DFT results

UBaRbSe₄ (space group I4mm, #107)
functional: r²SCAN+rVV10 shifted to the HSE06 gap
theoretical offset of the absorption onset above the band gap: 0.17 eV
energy at which direct absorption first reaches 10 per micrometre: 2.12 eV
589 nm absorption coefficient due to k-conserving transitions: 8.6 per μm
ideal solar conversion efficiency of a 0.5 micron thick PV cell without phonon-assisted absorption: 24.6 %

PbPtO4 (space group C2/m)
functional: r²SCAN+rVV10 shifted to the HSE06 gap
theoretical offset of the absorption onset above the band gap: 0.31 eV
energy at which direct absorption first reaches 10 per micrometre: 2.76 eV
589 nm absorption coefficient due to k-conserving transitions: 0.00 per μm
ideal solar conversion efficiency of a 0.5 micron thick PV cell without phonon-assisted absorption: 9.5 %

V₂MgSr₃O₉ (space group P3̄m1, #164)
functional: r²SCAN shifted to the HSE06 gap
theoretical offset of the absorption onset above the band gap: 0.29 eV
energy at which direct absorption first reaches 10 per micrometre: 2.94 eV
589 nm absorption coefficient due to k-conserving transitions: 0.00 per μm
ideal solar conversion efficiency of a 0.5 micron thick PV cell without phonon-assisted absorption: 5.6 %

RhNiSr₂O₆ (space group I4/m, #87)
functional: r²SCAN+U shifted to the HSE06 gap
theoretical offset of the absorption onset above the band gap: 0.08 eV
energy at which direct absorption first reaches 10 per micrometre: 1.56 eV
589 nm absorption coefficient due to k-conserving transitions: 49 per μm
ideal solar conversion efficiency of a 0.5 micron thick PV cell without phonon-assisted absorption: 31.3 %